PBE0 run on Sc5In2N7 (space group C2/m), C2/m order with 48% unlike pairs (remark: doubtful: it includes the strain energy of another functional's geometry) finished: E − E(C2/m order, 38% unlike pairs) = 4.751 meV atom⁻¹